{"compound": "a free-standing (110) film of 6 cation layers cut from tetragonal (P42/nmc) HfO2", "system": "indexed on a 3.6 × 3.6 × 5.2 Å cell, with 1 NH3 taken up on each face per 26 Å² cell", "method": "LDA on r2SCAN+rVV10 geometries", "remark": "not checked against measurements; it may have no barrier to the lower form; sensitive to the arrangement of H; only metastable", "vacuum-level difference ΔE_vac between the two sides (absolute value) [eV]": 0.02}